Compound, Symmetry, Case, Functional, Remark, Directionally averaged hole effective mass (harmonic mean) [m0]
monoclinic ordered Zr0.5Ti0.5O2, Pc, under uniaxial strain of -0.75% in the [100] direction, DFT (PBEsol), doubtful, 2.740
rhombohedral LaBiAl2O6, R32, -, DFT (PBEsol), -, 1.795